Computed values

tetragonal Ag₁₂In₃Sn (P4/mmm, no. 123) | r2SCAN | interband contribution to ε2 at 0.5 eV 54 | interband contribution to ε2 at 0.75 eV 28 | interband contribution to ε2 at 1 eV 33 | interband contribution to ε2 at 1.25 eV 23 | interband contribution to ε2 at 1.5 eV 15 | interband contribution to ε2 at 2 eV 5.5
monoclinic MgSb₂Te₄ (C2/m, no. 12) | r2SCAN+rVV10 | me*[001] 0.11 m_e | me*[010] 0.14 m_e | effective mass of electrons normal to the (100) plane 0.44 m_e
orthorhombic Nb₂Ru₃V (Pmma, no. 51), 99Ru nuclear gamma resonance (NGR) spectrum | r2SCAN | average Mössbauer isomer shift (IS) referenced to ruthenium metal 0.05 mm/s
trigonal AlPSSi (P3m1, no. 156) | r2SCAN+rVV10 | computed Eg 1.25 eV
tetragonal GdIr₂Si₂ (P4/nmm, no. 129), 155Gd nuclear gamma resonance (NGR) spectrum | r2SCAN | gadolinium isomer shift δIS (rel. to source in SmPd₃ matrix) 0.54 mm/s | eQV_zz(Gd) 3.33 mm/s | Vzz(Gd) 7.57 ×10²¹ V/m² | electric field gradient asymmetry η at the gadolinium nucleus 0.00
Yb5Ag3 (I4/mcm) | r2SCAN | absorption cross section per particle volume (C_abs/V) for a small sphere immersed in water, 400 to 700 nm 27 μm²/μm³ | absorption cross section per particle volume (C_abs/V) for a small sphere immersed in water, 700 to 1350 nm 4.7 μm²/μm³
VRh3Ga2 (P4/mmm) | r2SCAN | size of the Ga NMR quadrupolar coupling CQ 8.41 MHz | position of the highest-frequency peak in the gallium NQR spectrum 4.20 MHz
monoclinic C₁₂H₈FeN₁₀ (C2/m, no. 12) | r2SCAN+rVV10 | minimum C–H interatomic distance 1.08 Å | minimum C–N interatomic distance 1.16 Å | nearest-neighbour N–N distance 1.33 Å | minimum Fe–N interatomic distance 1.92 Å